Simulation summary

Q: What does PBEsol give for orthorhombic TaPd2 (Immm)?
A: The density of electronic states g(E) within roughly 0.2 eV on either side of the Fermi level is 0.585 states/eV per atom and the Fermi velocity averaged over the Fermi surface is 5.261 10⁵ m/s.

Q: What does HSE06 give for a (100)-oriented tetragonal MgInAl surface (P4/nmm) (film 7.7 angstroms in thickness) (remark: doubtful)?
A: The density of electronic states g(E) within roughly 0.2 eV on either side of the Fermi level is 0.414 states/eV per atom.